Computed values

r2SCAN meta-GGA gives the (10-10) surface of NiAs-type ScTe (remark: on (10−10), next to Sc) a barrier to splitting adsorbed NH3 in r2SCAN of 1.20 eV, a barrier to splitting gaseous NH3 in r2SCAN of 0.13 eV, an energy of NH3's fragments side by side in r2SCAN of -1.29 eV and a transition-state energy for splitting NH3 in r2SCAN of 0.133 eV.

r2SCAN meta-GGA predicts that the (100) surface of Al8Mn4Nd (No. 139) (remark: on the Al side of (100), next to Mn) has a barrier to splitting adsorbed NH3 in r2SCAN of 1.12 eV, a barrier to splitting gaseous NH3 in r2SCAN of 0.17 eV and a transition-state energy for splitting NH3 in r2SCAN of 0.166 eV.

r2SCAN meta-GGA gives the (100) surface of AlFeNb (No. 38) (remark: on the Nb side of (100), next to Nb) a barrier to splitting adsorbed NH3 in r2SCAN of 0.90 eV and a transition-state energy for splitting NH3 in r2SCAN of -0.094 eV.

r2SCAN meta-GGA predicts that the (100) surface of Sc3SbTe3 (No. 214) (remark: on (100), N next to Sc, H to Te) has a barrier to splitting adsorbed NH3 in r2SCAN of 1.72 eV, a barrier to splitting gaseous NH3 in r2SCAN of 0.53 eV, an energy of NH3's fragments side by side in r2SCAN of 0.46 eV and a transition-state energy for splitting NH3 in r2SCAN of 0.531 eV.

r2SCAN meta-GGA gives the (001) surface of Zr23S32 (No. 1) (remark: on the first side of (001), N next to Zr, H to S) a barrier to splitting adsorbed NH3 in r2SCAN of 1.32 eV, a barrier to splitting gaseous NH3 in r2SCAN of 0.24 eV, an energy of NH3's fragments side by side in r2SCAN of 0.11 eV and a transition-state energy for splitting NH3 in r2SCAN of 0.238 eV.

r2SCAN meta-GGA predicts that the (101) surface of MnZrSi (No. 62) (remark: on (101), N next to Mn and Zr, H to Mn) has a barrier to splitting adsorbed NH3 in r2SCAN of 0.85 eV and a transition-state energy for splitting NH3 in r2SCAN of -0.417 eV.

r2SCAN meta-GGA gives the (011) surface of BaIn2 (Imma) (remark: on (011), N next to Ba, H to Ba and In) a barrier to splitting adsorbed NH3 in r2SCAN of 1.14 eV, a barrier to splitting gaseous NH3 in r2SCAN of 0.52 eV and a transition-state energy for splitting NH3 in r2SCAN of 0.523 eV.

r2SCAN meta-GGA predicts that the (001) surface of Mo5GeB2 (I4/mcm) (remark: on the Mo side of (001), next to Mo) has a barrier to splitting adsorbed NH3 in r2SCAN of 0.81 eV, an energy of NH3's fragments side by side in r2SCAN of -1.96 eV and a transition-state energy for splitting NH3 in r2SCAN of -0.328 eV.

r2SCAN meta-GGA predicts that the (001) surface of Bi3Nd4Te (No. 139) (remark: on the NdBi side of (001), N next to Nd, H to Bi and Nd) has a barrier to splitting adsorbed NH3 in r2SCAN of 1.82 eV, a barrier to splitting gaseous NH3 in r2SCAN of 0.87 eV, an energy of NH3's fragments side by side in r2SCAN of 0.65 eV and a transition-state energy for splitting NH3 in r2SCAN of 0.873 eV.

r2SCAN meta-GGA predicts that the (11-20) surface of Ga6Cu3Co (No. 156) (remark: on (11−20), N next to Co and Ga, H to Co) has a barrier to splitting adsorbed NH3 in r2SCAN of 1.30 eV, a barrier to splitting gaseous NH3 in r2SCAN of 0.70 eV and a transition-state energy for splitting NH3 in r2SCAN of 0.7 eV.

r2SCAN meta-GGA gives the (110) surface of Nb2Ta2Ti (No. 139) (remark: on (110), next to Nb and Ti) a barrier to splitting adsorbed NH3 in r2SCAN of 0.52 eV and a transition-state energy for splitting NH3 in r2SCAN of -0.594 eV.

r2SCAN meta-GGA gives the (0001) surface of AlTa2C MAX phase (No. 194) (remark: on the Ta side of (0001), next to Ta) a barrier to splitting adsorbed NH3 in r2SCAN of 0.69 eV, an energy of NH3's fragments side by side in r2SCAN of -2.44 eV and a transition-state energy for splitting NH3 in r2SCAN of -0.342 eV.

r2SCAN meta-GGA gives the (001) surface of Dy4Ni3Ge (Pmm2) (remark: on the first side of (001), N next to Dy, H to Dy and Ni) a barrier to splitting adsorbed NH3 in r2SCAN of 0.63 eV, an energy of NH3's fragments side by side in r2SCAN of -1.96 eV and a transition-state energy for splitting NH3 in r2SCAN of -0.192 eV.

r2SCAN meta-GGA gives the (001) surface of Al4CoFe2 (No. 12) (remark: on (001), nearest to Al and Fe) a barrier to splitting adsorbed NH3 in r2SCAN of 0.74 eV, a transition-state energy for splitting NH3 in r2SCAN of -0.384 eV and an energy of NH3's fragments side by side in r2SCAN of -1.53 eV.

r2SCAN meta-GGA gives the (100) surface of Y4GeS3 (No. 139) (remark: on (100), N next to Y, H to Ge and Y) a barrier to splitting adsorbed NH3 in r2SCAN of 1.11 eV, a barrier to splitting gaseous NH3 in r2SCAN of 0.21 eV, an energy of NH3's fragments side by side in r2SCAN of -0.27 eV and a transition-state energy for splitting NH3 in r2SCAN of 0.207 eV.

r2SCAN meta-GGA gives the (01-1) surface of Ga29Mn6 (No. 2) (remark: on the first side of (01−1), N next to Ga and Mn, H to Mn) a barrier to splitting adsorbed NH3 in r2SCAN of 1.14 eV, a barrier to splitting gaseous NH3 in r2SCAN of 0.24 eV, an energy of NH3's fragments side by side in r2SCAN of -1.02 eV and a transition-state energy for splitting NH3 in r2SCAN of 0.236 eV.